1. KMoO3 (Pm-3m, cubic), wavelength: 1064, thickness: 10: DFT-r2SCAN yellowness b* 35, chroma C* 77, share of sunlight that a flat surface absorbs 36 %, share of daylight that a film 10 nm thick passes 97 %, width of the hyperbolic range of photon energy 0.00 eV